the gas-phase protolysis Mo((CH3)3CN)2Cl2 + CH3OH → Mo((CH3)3CN)2(CH3O)Cl + HCl was studied in ωB97X-D3(BJ), where its new Mo–O bond length in the first product equals 1.88 Å, its MBO(Mo–O) for the new bond in the first product equals 0.88, its Hirshfeld partial charge on the Mo atom of the first product equals 0.76 e, its H-Cl distance (new bond, second product) equals 1.28 Å and its Mayer bond order (MBO) of the newly formed H–Cl bond in the second product equals 0.99.